W (space group Im-3m), randomly placed F atoms on W sites, 12.0 per 100 lattice sites, atoms at rest, averaged over directions by LDA + Kubo-Greenwood on PBEsol geometries (remark: spin-orbit coupling, which is left out, would probably raise it; the lattice partly rebuilt itself on relaxing) => residual electrical resistivity 106 μΩ-cm, ratio of residual resistivity ρ$_{0}$ to defect content 8.8 μΩ cm per % of sites